formula	space group	functional	largest on-site spin moment (sphere-integrated) [Bohr magnetons]
NiKRbBr4	P21/m	r²SCAN+U+rVV10	1.64
Ir6CoCr5	Immm	r2SCAN	2.63